Computed values

- non-crystalline Ga-Zn oxide of metal composition Ga:Zn = 5:1, O atom (bonded to 2 Ga and 1 Zn; 2.66 Å from the defect) at an O vacancy holding one H (charge -1; as H on metal; the missing O was bonded to 3 Ga; nearest metals Ga at 1.9 Å, Ga at 2.0 Å, Ga at 2.5 Å, Ga at 2.9 Å and Zn at 3.0 Å): LAK on r2SCAN geometries (remark: such values missed their lab check; a learned potential made the glass; metals trap two of the electrons; includes a lasting rearrangement of the glass) quadrupole coupling C_Q of ¹⁷O 4.25 MHz
- non-crystalline Ga-Zn oxide of metal composition Ga:Zn = 1:2, Ga atom (bonded to 5 O; to 4 O without the defect; 2.52 Å from the defect) at interstitial H (charge -1; as a hydroxyl; nearest metals Ga at 2.3 Å, Ga at 2.5 Å, Ga at 2.5 Å, Zn at 3.0 Å and Zn at 3.5 Å): r2SCAN meta-GGA (remark: such values missed their lab check; a learned potential made the glass; metals trap two of the electrons, and in HSE06 such forms are almost never as stable as charge +1) quadrupole coupling C_Q of ⁷¹Ga 20.3 MHz, field-gradient asymmetry η 0.87